r²SCAN+D4 run on MoTeSe [P21/m] finished: theoretical density = 6.96 g/cm^3, energy relative to competing phases = 21 meV atom⁻¹, electronic density of states at the Fermi level N(EF) = 0.26 per eV per atom
DFT-r2SCAN run on Be2AlSi2O7F [P312] finished: theoretical density = 3.15 g/cm^3, energy relative to competing phases = 59 meV atom⁻¹, crystal binding energy relative to isolated atoms = 6.27 eV/atom
DFT-r2SCAN run on LiLuO2 [Pca21] finished: theoretical density = 8.02 g/cm^3, energy relative to competing phases = 88 meV atom⁻¹, crystal binding energy relative to isolated atoms = 5.99 eV/atom
r²SCAN+U run on GaAl2CrO6 [R3] finished: theoretical density = 4.96 g/cm^3
r²SCAN+U run on TlMoF6 [C2/m] finished: theoretical density = 5.17 g/cm^3, energy relative to competing phases = 6 meV atom⁻¹
DFT-r2SCAN run on Na5ScO4 [Pmmn] finished: theoretical density = 2.50 g/cm^3, energy relative to competing phases = 26 meV atom⁻¹, crystal binding energy relative to isolated atoms = 4.11 eV/atom
r²SCAN+rVV10 run on VI2Br [C2/m] finished: theoretical density = 4.84 g/cm^3, energy relative to competing phases = 5 meV atom⁻¹, crystal binding energy relative to isolated atoms = 3.18 eV/atom
DFT-r2SCAN run on Ca4U2O9 [P-3c1] finished: theoretical density = 5.81 g/cm^3, energy relative to competing phases = 20 meV atom⁻¹, crystal binding energy relative to isolated atoms = 6.44 eV/atom
r²SCAN+U run on MoO2(SeO3) [Cc] finished: theoretical density = 3.80 g/cm^3
DFT-r2SCAN run on Fe4O5 [Cmcm] finished: theoretical density = 5.73 g/cm^3, energy relative to competing phases = 90 meV atom⁻¹, crystal binding energy relative to isolated atoms = 5.16 eV/atom, electronic density of states at the Fermi level N(EF) = 0.23 per eV per atom
r²SCAN+U run on CePO4 [I-42m] finished: theoretical density = 4.86 g/cm^3, energy relative to competing phases = 58 meV atom⁻¹; vs expt.: CePO4 (P21/c): density = 5.22 g/cm³ (298 K)
r²SCAN+rVV10 run on CsBr2F [Amm2] finished: theoretical density = 3.73 g/cm^3, crystal binding energy relative to isolated atoms = 2.64 eV/atom
r²SCAN+U run on ScCrV2O6 [R3] finished: theoretical density = 4.71 g/cm^3
DFT-PBE run on Co6NiRh [P-6m2] finished: theoretical density = 9.39 g/cm^3, energy relative to competing phases = 18 meV atom⁻¹, crystal binding energy relative to isolated atoms = 5.07 eV/atom, electronic density of states at the Fermi level N(EF) = 0.75 per eV per atom
r²SCAN+rVV10 run on Gd3CNH2 [P-3m1] finished: theoretical density = 7.97 g/cm^3, energy relative to competing phases = 98 meV atom⁻¹, crystal binding energy relative to isolated atoms = 5.17 eV/atom, electronic density of states at the Fermi level N(EF) = 0.07 per eV per atom
DFT-r2SCAN run on CuGeO3 [Pnma] finished: theoretical density = 5.74 g/cm^3, crystal binding energy relative to isolated atoms = 4.52 eV/atom; vs expt.: CuGeO3 (Pmma): density = 5.1 g/cm³ (300 K)
r²SCAN+rVV10 run on Cs2Te5 [Cmcm] finished: theoretical density = 5.14 g/cm^3, crystal binding energy relative to isolated atoms = 2.70 eV/atom
r²SCAN+rVV10 run on Ta2N3 [P-3m1] finished: theoretical density = 11.37 g/cm^3, energy relative to competing phases = 310 meV atom⁻¹, crystal binding energy relative to isolated atoms = 7.24 eV/atom, electronic density of states at the Fermi level N(EF) = 0.45 per eV per atom
DFT-r2SCAN run on Gd3CuO6 [Cmc21] finished: theoretical density = 7.61 g/cm^3, energy relative to competing phases = 74 meV atom⁻¹, crystal binding energy relative to isolated atoms = 6.21 eV/atom
DFT-r2SCAN run on Cs3OH(OH)2·2H2O [Amm2] finished: theoretical density = 4.04 g/cm^3, energy relative to competing phases = 265 meV atom⁻¹, crystal binding energy relative to isolated atoms = 3.23 eV/atom
DFT-r2SCAN run on LaIr3B2 [P6/mmm], non-spin-polarized finished: theoretical density = 14.70 g/cm^3, crystal binding energy relative to isolated atoms = 6.99 eV/atom, electronic density of states at the Fermi level N(EF) = 0.31 per eV per atom
DFT-r2SCAN run on FeIrSbO6 [P-421m] finished: theoretical density = 7.86 g/cm^3, crystal binding energy relative to isolated atoms = 4.83 eV/atom
r²SCAN+rVV10 run on TlAgSe [P213] finished: theoretical density = 8.14 g/cm^3, energy relative to competing phases = 63 meV atom⁻¹, crystal binding energy relative to isolated atoms = 2.98 eV/atom; vs expt.: TlAgSe (TiNiSi type, Pnma): density = 8.93 g/cm³ (X-ray diffraction)
rev-vdW-DF2 run on Zr2N [P-3m1], non-spin-polarized finished: theoretical density = 6.71 g/cm^3, electronic density of states at the Fermi level N(EF) = 1.21 per eV per atom